Calculated properties

Formula	Symmetry	Case	Functional	Remark	Result
WTiSi$_2$C$_4$ (11$\bar{2}$0) surface	P3m1, no. 156	film 4.7 angstroms in thickness	hybrid DFT (HSE06)	-	computed band gap E$_g$ 0.0 eV
CaMnFeGe$_2$ (100) surface	I$\bar{4}$m2, no. 119	film 5.8 angstroms in thickness	hybrid DFT (HSE06)	doubtful: it includes the strain energy of another functional's geometry	surface energy γ 1.2 J m-2
Tl$_2$ZrCl$_4$Br$_2$	C2/m, no. 12	-	WC	-	m$_e$* 1.63 m_0
Mg$_2$CdZnTe$_4$	Cm, no. 8	Sb$_\text{Te}$ center (next to 2 Cd, 1 Mg and 1 Zn), on 1 of 16 sublattice sites	hybrid DFT (HSE06)	-	computed largest spacing between adjacent energy levels near the Fermi level 1.547 eV; computed highest occupied to lowest unoccupied eigenvalue gap 0.000 eV
TaMoS$_3$Te	Pm, no. 6	neutral Vac$_\text{Ta}$ center (4-fold site), pure-element reservoirs, 24-atom supercell	HSE06+D3(BJ)	doubtful: it includes the strain energy of another functional's geometry	E$_f$ 4.3 eV
In6N2AsPSb2	Cm	-	hybrid DFT (HSE06)	-	volume 25 Å^3/atom
TiCo$_2$Pt	P4/mmm, no. 123	neutral Vac$_\text{Ti}$ center, pure-element reservoirs, 32-atom supercell	DFT-PBEsol	doubtful: the cells may be in different spin or electronic states, so their differences needn't come from the stated change	E$_f$ 4.6 eV
Y$_6$SbP$_2$S$_3$	C2/m, no. 12	Te$_\text{P}$ center, 12.5% Te-doped	AM05	-	density of electronic states g(E) within roughly 0.4 eV on either side of the Fermi level 0.340 states/eV per atom
ordered Sn$_{0.125}$Ge$_{0.125}$Si$_{0.75}$	P3m1, no. 156	neutral Ge$_\text{Si}$ center (site 4 of 6), pure-element reservoirs, 32-atom supercell	DFT (r2SCAN)	-	E$_f$ 0.0 eV
Ti$_4$Al$_5$ (110) surface	I4/mmm, no. 139	film 12.2 angstroms in thickness	DFT (r2SCAN)	-	density of electronic states g(E) within roughly 0.2 eV on either side of the Fermi level 0.893 states/eV per atom
phosphorus pentabromide	Pbcm, no. 57	neutral Vac$_\text{Br}$ center (site 1 of 4), supercell of 48 atoms	r2SCAN0	doubtful	computed largest spacing between adjacent energy levels near the Fermi level 1.956 eV
Y2InP	R-3m	(11-20) surface, 7.7 Å film	DFT (r2SCAN)	-	surface energy γ 1.2 J m-2